Simulation summary

HSE06 hybrid DFT predicts that VIr3 in P63/mmc, hexagonal has a bulk modulus of 372 GPa.
DFT (PBEsol) predicts that BaCuAs in P-6m2, hexagonal has a bulk modulus of 59 GPa.
MACE-MPA-0 (machine-learned potential) gives Mg2Y2AgAu3 in I4mm, tetragonal a bulk modulus of 61 GPa.
Stillinger-Weber (force field) predicts that Cd2Hg2ZnTe5 in I-4m2, tetragonal has a bulk modulus of 44 GPa.
DFT (PBEsol) predicts that VMoP2 in P-3m1, trigonal has a bulk modulus of 214 GPa.
PET-OMat-S (machine-learned potential) predicts that Ba2Ir2AlIn7 in P2/m, monoclinic has a bulk modulus of 49 GPa.
r2SCAN meta-GGA predicts that MgHg2STe2 in P1, triclinic has a bulk modulus of 43 GPa.
PET-OMAD-S (machine-learned potential) gives Ti3W4 in R-3m a bulk modulus of 197 GPa.
MACE-MPA-0 (machine-learned potential) predicts that Ba2Au5Ag5 in Pmmm, orthorhombic has a bulk modulus of 63 GPa.
SevenNet-0 (machine-learned potential) predicts that Sr3PdP4 in Immm, orthorhombic has a bulk modulus of 57 GPa.
DFT (PBEsol) predicts that Nb4Co3IrPb4 in P-43m, cubic has a bulk modulus of 162 GPa.
PET-OMat-S (machine-learned potential) gives Sc6AlN7 in R-3m, rhombohedral a bulk modulus of 199 GPa.
DFT (PBEsol) gives FeAl6Ge2 in P-62m, hexagonal a bulk modulus of 94 GPa.
DFT (PBEsol) predicts that Ti7Sn4 in R-3m, rhombohedral has a bulk modulus of 116 GPa.
PET-OMAD-S (machine-learned potential) predicts that RbSrCl2Br in P4/mbm, tetragonal has a bulk modulus of 21 GPa.
PET-OMat-S+D3(BJ) (machine-learned potential) predicts that Ga2Te5 (digallium pentatelluride) in Cmc21, orthorhombic has a bulk modulus of 22 GPa.
PET-OMat-S+D3(BJ) (machine-learned potential) gives Ga4Al2In2TeSe3S4 in Cm, monoclinic a bulk modulus of 32 GPa.
PET-OMat-S (machine-learned potential) predicts that InGa3ScAlN6 in R3, rhombohedral has a bulk modulus of 150 GPa.
PET-OMAD-S (machine-learned potential) predicts that SrPtWO6 in P312, trigonal has a bulk modulus of 103 GPa.
DFT (PBEsol) predicts that HfZr6N7 in I4/mmm, tetragonal has a bulk modulus of 272 GPa.
DFT (PBEsol) gives Sc2AlNbO7 in Cm a bulk modulus of 136 GPa.
r2SCAN meta-GGA predicts that NbV3Mo2Si2 in Pmm2, orthorhombic has a bulk modulus of 222 GPa.
r2SCAN meta-GGA predicts that GdLuTi4Ir4 in Cmmm has a bulk modulus of 157 GPa.
DFT (PBEsol) gives Ir5RhAl6 in Cmmm, orthorhombic a bulk modulus of 241 GPa.